Simulation summary

GGA-PBEsol predicts that ordered Sn0.5Ge0.5Se0.5Te0.5 (Pmm2) (+0.75% biaxial strain in the (001) plane) (remark: without LO-TO splitting) has a highest Γ-point phonon frequency of 156 1/cm.
revPBE gives BaAg2SnS4 (I222) (+6.75% shear strain between [100] and [010]) a conduction-band effective mass of 0.35 m_0.
PET-MAD-S 1.6 (machine-learned potential) predicts that ordered Si0.5Ge0.5 (P3m1) has a bulk modulus of 77 GPa.
PET-OMAD-S (machine-learned potential) gives ZrSi7C4Ge4 (P3m1) a lowest optical phonon frequency at Γ (imaginary shown as negative) of -27.23 1/cm.
r2SCAN+D4 predicts that ordered In0.25Ga0.25Al0.5Sb (Pmm2) (at 2 GPa) has a reciprocal of the direction-averaged inverse hole effective mass of 0.152 m_0.
GGA-PBEsol predicts that TiS (R-3m) (on the lattice of MnS) has a theoretical E_gap of 0.00 eV.
WC predicts that ordered Cd0.4Zn0.6S0.8Se0.2 (R3m) has a conduction-band effective mass of 0.14 m_0.
GFN1-xTB (tight binding) predicts that ordered Si0.5Sn0.5 (P63mc) (+1% biaxial strain in the (0001) plane, other dimensions held) (remark: without LO-TO splitting) has a highest Γ-point phonon frequency of 352 1/cm.